Computed values

clean cubic TaN(100) in a distorted geometry, surface Ta atom (bonded to 5 N, and to Cl of the adsorbate; 0.7 Å below the adsorbate-free surface's top heavy atom) beside reacted MoOCl4 (split into Cl4Mo (on N and Ta) and O (on Ta)), coverage = 0.65/nm2
functional: r2SCAN ΔSCF on r2SCAN+rVV10 geometries
remark: its lab check passed, but had no case like this; the thin slab distorts; the surface is metastable, as it has a lower form; the slab is probably too thin, so it may be 0.4 eV off; other products may be lower
Ta 4f7/2 BE shift from the substrate signal: 0.00 eV
ΔBE_initial(Ta 4f7/2) vs. substrate peak: -0.13 eV
final-state relaxation term in BE(Ta 4f7/2) − BE(substrate Ta 4f7/2): 0.13 eV